Calculated properties

Q: What does r2SCAN meta-GGA give for the (101) surface of Ta2Nb6O (I4/mmm)?
A: The surface energy is 2.16 J/m2.

Q: What does r²SCAN+rVV10 give for LiBe5NOF12 (P1)?
A: The energy of formation is -3.02 eV/atom.

Task: estimate the HSE06 hybrid DFT result for TlBiO₃ (R3c).
Answer: energy of formation -0.81 eV/atom

Task: estimate the r²SCAN+rVV10 result for ordered CuSe₀.₅S₀.₅ (P-4m2).
Answer: net moment 0.00 μB/atom

Q: What does r²SCANh give for LaAgTi₂O₆ (Pc)?
A: The theoretical least direct gap is 2.79 eV, the theoretical band gap with spin-orbit coupling is 2.76 eV, the density is 6.25 g/cm³ and the energy above competing phases is 22 meV/atom.

Task: estimate the r²SCAN+rVV10 result for Pd₃Se₄ (C2/m).
Answer: density 7.78 g/cm³, energy above competing phases 32 meV/atom, cohesive energy 3.77 eV/atom and states at Fermi level 0.40 per eV per atom

Task: estimate the HSE06 hybrid DFT result for Mg12SeS22 (P-3).
Answer: energy of formation -1.05 eV/atom

Q: What does r2SCAN meta-GGA give for CuBe₃BS₅ (C222₁)?
A: The bulk modulus is 106 GPa.

Q: What does r²SCAN+U give for BiMnAuO₅ (Pbam)?
A: The density is 8.75 g/cm³ and the energy above competing phases is 10 meV/atom.

Task: estimate the r2SCAN meta-GGA result for Sc₂GeS₅ (P-1).
Answer: net moment 0.00 μB/atom

Task: estimate the r²SCAN+U result for BiCoMnO₅ (Pbam).
Answer: largest atomic moment 2.57 μB, magnetisation 0.00 T and lead of parallel spins over the best other order -5 meV per magnetic atom

Q: What does r²SCAN+U give for ZnNi₃F₈ (R-3)?
A: The shear modulus is 58 GPa and the Young's modulus is 153 GPa.

Task: estimate the r2SCAN meta-GGA result for Ti₇NbN₈ (Fm-3m).
Answer: logarithmic mean energy of the phonons that couple in r2SCAN 28.1 meV, London penetration depth without defects in r2SCAN 40 nm, coherence length without defects in r2SCAN 23 nm, spread of the superconducting gap over the Fermi surface in r2SCAN 37 % and product of λ and the phonons' mean square energy in r2SCAN 1304 meV²

Task: estimate the r²SCAN+rVV10 result for Ti₃Nb₃SbTe₁₃ (R3m).
Answer: bulk modulus 91 GPa

Q: What does r2SCAN meta-GGA give for Zr3C2Bi (P63/mmc)?
A: The energy of formation is -0.86 eV/atom.

Q: What does Boltzmann equation in r²SCAN give for MgTe (F-43m) (temperature: 300)?
A: The mean lattice thermal conductivity at 300 K by the Boltzmann equation in r2SCAN is 18.10 W/(m K), the lattice thermal conductivity in its worst direction at 300 K by the Boltzmann equation in r2SCAN is 18.10 W/(m K), the ratio of the best direction's lattice thermal conductivity to the worst's at 300 K by the Boltzmann equation in r2SCAN is 1.00, the mean width of the phonons, as a share of their frequency, at 300 K by the Boltzmann equation in r2SCAN is 0.78 % and the share of the lattice thermal conductivity that is tunnelling between modes at 300 K by the Boltzmann equation in r2SCAN is 0.64 %.